Task: estimate the HISS result for an O vacancy with added Cl near the interface of amorphous HfO2 on amorphous Al2O3 (0.1 Å into the amorphous Al2O3 from interface 1) (remark: one site in one model; shallow levels aren't counted; the passivant doesn't stay bonded at the defect; includes a wider rearrangement of the stack; its depth differs with its charge).
Answer: q(EF = E_VBM), a-HfO2 3 e and thermodynamically stable charge state for EF at the a-HfO2 CBM 1 e

Q: What does HISS give for an O vacancy decorated with H and F near the interface of amorphous HfO2 on amorphous SiO2 (0.3 Å into the amorphous HfO2 from interface 1) (remark: one site in one model; shallow levels aren't counted)?
A: The q(EF = E_VBM), a-HfO2 is 2 e and the thermodynamically stable charge state for EF at the a-HfO2 CBM is -2 e.